Computed values

Crystal, Symmetry, System, Method, Result, observed
ordered SrS0.25Se0.75, R-3m, -, DFT (r2SCAN), lattice parameter along the a axis 4.394 Å; cell length c 43.08 Å; ρ 4.284 g/cm^3; nearest-neighbor distance averaged over all atoms 3.100 Å, -
Ba2Cu2SSe2, C2/m, -, DFT (r2SCAN), lattice parameter along the a axis 12.31 Å; lattice constant b 4.184 Å; cell length c 7.777 Å; ρ 5.738 g/cm^3; nearest-neighbor distance averaged over all atoms 2.598 Å; conventional unit cell angle β 121.2 °, -
Ge2S3, R-3, [0001] axis strained uniaxially by -1%, r2SCAN+rVV10, lattice parameter along the a axis 6.096 Å; cell length c 19.65 Å; ρ 3.803 g/cm^3; nearest-neighbor distance averaged over all atoms 2.403 Å; min. S–1NN distance 2.393 Å; maximum distance from S to its first-shell neighbors 2.443 Å, -
AgScSe2, R-3m, -, hybrid DFT (HSE06), lattice parameter along the a axis 3.967 Å; cell length c 23.51 Å; ρ 4.833 g/cm^3; nearest-neighbor distance averaged over all atoms 2.532 Å; average distance from Sc to its 6 nearest neighbors 2.708 Å, "AgScSe2 (orthorhombic, AgErSe2 type, P212121): density = 5.33 g/cm³ (X-ray density)"
LuInSe2, R3m, (0001) plane strained biaxially by +0.5%, hybrid DFT (HSE06), lattice parameter along the a axis 4.072 Å; cell length c 23.50 Å; ρ 6.608 g/cm^3; nearest-neighbor distance averaged over all atoms 2.940 Å; min. In–1NN distance 3.273 Å; maximum distance from In to its first-shell neighbors 3.364 Å, -
InGa2N2As, P3m1, P = 15 GPa, DFT (r2SCAN), lattice parameter along the a axis 3.434 Å; cell length c 8.592 Å; ρ 6.759 g/cm^3; nearest-neighbor distance averaged over all atoms 1.989 Å; min. As–1NN distance 2.269 Å; maximum distance from As to its first-shell neighbors 2.509 Å, -
LuTi2Ga4, I4/mmm, +3.6% uniaxial strain along [001], DFT (r2SCAN), lattice parameter along the a axis 6.592 Å; cell length c 5.638 Å; ρ 7.451 g/cm^3; nearest-neighbor distance averaged over all atoms 2.674 Å; min. Ga–1NN distance 2.586 Å; maximum distance from Ga to its first-shell neighbors 2.992 Å, "unstrained LuTi2Ga4 (YbMo2Al4 type, I4/mmm): a = 6.662, c = 5.484 Å"
Al3PSb2, P3m1, [0001] axis strained uniaxially by +0.8%, DFT (r2SCAN), lattice parameter along the a axis 4.196 Å; cell length c 20.83 Å; ρ 3.718 g/cm^3; nearest-neighbor distance averaged over all atoms 2.524 Å; min. Sb–1NN distance 2.619 Å; maximum distance from Sb to its first-shell neighbors 2.680 Å, -
WMo2S2Se4, Cm, [010] axis strained uniaxially by +1.2%, r2SCAN+D3(BJ), lattice parameter along the a axis 15.90 Å; lattice constant b 3.300 Å; cell length c 7.395 Å; ρ 7.048 g/cm^3; nearest-neighbor distance averaged over all atoms 2.467 Å; min. Se–1NN distance 2.516 Å, -
Pt2CuZn, Fm-3m, -, DFT (r2SCAN), lattice parameter along the a axis 6.028 Å; ρ 15.74 g/cm^3; nearest-neighbor distance averaged over all atoms 2.610 Å, -
HfNbPd, P4/nmm, -, DFT (r2SCAN), lattice parameter along the a axis 3.415 Å; cell length c 9.317 Å; ρ 11.55 g/cm^3; nearest-neighbor distance averaged over all atoms 2.757 Å; average distance from Pd to its 14 nearest neighbors 3.030 Å, -
magnesium metasilicate post-perovskite, Cmcm, -, hybrid DFT (HSE06), lattice parameter along the a axis 2.679 Å; lattice constant b 9.085 Å; cell length c 6.646 Å; ρ 4.122 g/cm^3; nearest-neighbor distance averaged over all atoms 1.839 Å; min. O–1NN distance 1.788 Å, "MgSiO3 (enstatite, Pbca): density = 3.21 g/cm³ (theoretical density)"
Cu2ZnSnS2Te2, Fmm2, -, DFT (r2SCAN), lattice parameter along the a axis 8.076 Å; lattice constant b 8.232 Å; cell length c 11.56 Å; ρ 5.450 g/cm^3; nearest-neighbor distance averaged over all atoms 2.418 Å; min. Zn–1NN distance 2.393 Å, -
BaMg2O3, Immm, (100) plane strained biaxially by -0.8%, DFT (r2SCAN), lattice parameter along the a axis 3.625 Å; lattice constant b 4.131 Å; cell length c 10.47 Å; ρ 4.954 g/cm^3; nearest-neighbor distance averaged over all atoms 2.142 Å; min. Ba–1NN distance 2.748 Å, -
AgCdAlTe3, Cm, -, hybrid DFT (HSE06), lattice parameter along the a axis 14.93 Å; lattice constant b 4.453 Å; cell length c 6.482 Å; ρ 5.389 g/cm^3; nearest-neighbor distance averaged over all atoms 2.676 Å; conventional unit cell angle β 115.7 °, -
GaBP2, P-4m2, -, DFT (r2SCAN), lattice parameter along the a axis 3.488 Å; cell length c 5.144 Å; ρ 3.781 g/cm^3; nearest-neighbor distance averaged over all atoms 2.113 Å; min. P–1NN distance 2.053 Å; maximum distance from P to its first-shell neighbors 2.292 Å, -